Q: What does r2SCAN+U give for CuNiF$_5$ (copper nickel fluoride) (P-1)?
A: The VB1–VB2 splitting in the spin channel of the VBM is 0.40 eV.

Task: estimate the DFT (r2SCAN) result for AgHg$_4$F$_{10}$ (silver mercury fluoride) (C2/m).
Answer: VB1–VB2 splitting in the spin channel of the VBM 0.28 eV